Calculated properties

Crystal  Space group  Theory  Result
Hf<sub>2</sub>CoNiIr<sub>2</sub>Al<sub>2</sub>  P-4m2  DFT-r2SCAN  volume 14.8 Å³ per atom
TlInP<sub>2</sub>Se<sub>6</sub>  P-1  DFT-HSE06  computed band gap 2.18 eV
Sc<sub>3</sub>RhInAl<sub>2</sub>Ge<sub>2</sub>  Amm2  DFT-r2SCAN  absorption of a small sphere in water (400 to 700 nm) 10 μm²/μm³; absorption of a small sphere in water (700 to 1350 nm) 3.9 μm²/μm³
LuCoC  P4<sub>2</sub>/mmc  r²SCAN with spin–orbit coupling  orbital moments (spins along c, Co) 0.061 μB; orbital moments (spins along a, Co) 0.071 μB